Computed values

Compound & Space group & Case & Functional & Result \\
\hline
In7N4P3 & R3m & - & PET-MAD-S 1.6 (machine-learned potential) & enthalpy of formation -0.1 eV atom⁻¹ \\
LaTeCl & P4/nmm & -2.4% uniaxial deformation along [110] & AM05 & electron band mass 0.39 mₑ \\
MoTaS₃Se & P3m1 & -0.5% (0001) biaxial strain & rev-vdW-DF2 & DOS within ~0.2 eV of EF 0.437 states/eV per atom \\
ordered ZnS₀.₅Se₀.₅ & P4̄m2 & - & PBEsol & density ρ 4.829 g/cm^3; avg. NN distance rNN 2.361 Å \\